| compound | system | functional | remark | base-10 logarithm of the unimolecular rate constant from the adsorbed state in s⁻¹ at 250 °C |
|---|---|---|---|---|
| non-crystalline SiO2 with 4.1 surface OH groups per square nanometer | reaction [C6H4N3]* + Mo(CO)6 → [C6H4N3]Mo(CO)5* + CO at a full inhibitor layer of benzotriazole (bound by benzotriazole + OH* → C6H4N3* + H2O; 2.1 per nm²), 1.45 nm² periodic slab, gas held at 10 Pa | transition-state theory on HSE06-D3(BJ)//r2SCAN+rVV10 | not checked against measurements; an unconfirmed saddle; one patch of a glass that a learned potential made; the slab has a lower form; with estimated vibrations | -2.8 |
| amorphous Si3N4 surface with 4.3 NH2 nm⁻² and 4.3 NH nm⁻² | reaction [C5H7O2]* + HfCl4 → Cl* + [C5H7O2]HfCl3 at a full inhibitor layer of acetylacetone (enol) (bound by Hacac + NH2* → C5H7O2* + NH3; 3.4 per nm²), less one molecule per cell,, 1.16 nm² periodic slab, gas held at 10 Pa | transition-state theory on rev-vdW-DF2//r2SCAN+rVV10 | not checked against measurements; an unconfirmed saddle; its edge-sharing tetrahedra may be unusually reactive; one patch of a glass that a learned potential made; the slab has a lower form; with estimated vibrations | -6.4 |